When SrCuGa3 (space group Cmcm) is calculated with DFT (r2SCAN), the plasma energy is 5.73 eV, the Fermi-surface rms average of vF is 8.61 ×10⁵ m/s, the product of resistivity and mean free path is 13.5 ×10⁻¹⁶ Ω m², the smallest principal plasma frequency is 5.19 eV, the plasma frequency along the direction where it is highest is 6.35 eV and the resistivity–mean free path product along the best axis is 11.2 ×10⁻¹⁶ Ω m².
We ran DFT (r2SCAN) on La2BiNF (space group I-4m2) and found that its plasma energy is 3.92 eV, its Fermi-surface rms average of vF is 9.16 ×10⁵ m/s, its product of resistivity and mean free path is 29.4 ×10⁻¹⁶ Ω m², its smallest principal plasma frequency is 0.21 eV, its plasma frequency along the direction where it is highest is 4.79 eV and its resistivity–mean free path product along the best axis is 19.6 ×10⁻¹⁶ Ω m².
We ran DFT (r2SCAN) on Hf2MoRu5B2 (space group P4/mbm) and found that its plasma energy is 2.32 eV, its Fermi-surface rms average of vF is 3.65 ×10⁵ m/s, its product of resistivity and mean free path is 37.7 ×10⁻¹⁶ Ω m², its smallest principal plasma frequency is 2.08 eV, its plasma frequency along the direction where it is highest is 2.74 eV and its resistivity–mean free path product along the best axis is 26.4 ×10⁻¹⁶ Ω m².
When TaFeGa (space group Imma, no. 74) is calculated with DFT (r2SCAN), the plasma energy is 3.56 eV, the Fermi-surface rms average of vF is 3.97 ×10⁵ m/s, the product of resistivity and mean free path is 16.4 ×10⁻¹⁶ Ω m², the smallest principal plasma frequency is 3.27 eV, the plasma frequency along the direction where it is highest is 3.76 eV and the resistivity–mean free path product along the best axis is 14.8 ×10⁻¹⁶ Ω m².
When La6SbTe3S2 (space group C2/m, no. 12) is calculated with r2SCAN+rVV10, the plasma energy is 2.87 eV, the Fermi-surface rms average of vF is 4.44 ×10⁵ m/s, the product of resistivity and mean free path is 28.0 ×10⁻¹⁶ Ω m², the smallest principal plasma frequency is 2.14 eV, the plasma frequency along the direction where it is highest is 3.21 eV and the resistivity–mean free path product along the best axis is 23.3 ×10⁻¹⁶ Ω m².
We ran r2SCAN+rVV10 on Ca5Bi3O (space group I4/mcm, no. 140) and found that its plasma energy is 2.23 eV, its Fermi-surface rms average of vF is 4.19 ×10⁵ m/s, its product of resistivity and mean free path is 45.7 ×10⁻¹⁶ Ω m², its smallest principal plasma frequency is 0.30 eV, its plasma frequency along the direction where it is highest is 2.72 eV and its resistivity–mean free path product along the best axis is 30.7 ×10⁻¹⁶ Ω m².
When URh6Si4 (space group P-6m2, no. 187) is calculated with DFT (r2SCAN), the plasma energy is 3.00 eV, the Fermi-surface rms average of vF is 3.99 ×10⁵ m/s, the product of resistivity and mean free path is 23.1 ×10⁻¹⁶ Ω m², the smallest principal plasma frequency is 2.81 eV, the plasma frequency along the direction where it is highest is 3.35 eV and the resistivity–mean free path product along the best axis is 19.5 ×10⁻¹⁶ Ω m².
When La2CuGe6 (space group Amm2, no. 38) is calculated with DFT (r2SCAN), the plasma energy is 3.60 eV, the Fermi-surface rms average of vF is 6.30 ×10⁵ m/s, the product of resistivity and mean free path is 26.1 ×10⁻¹⁶ Ω m², the smallest principal plasma frequency is 2.24 eV, the plasma frequency along the direction where it is highest is 4.25 eV and the resistivity–mean free path product along the best axis is 19.8 ×10⁻¹⁶ Ω m².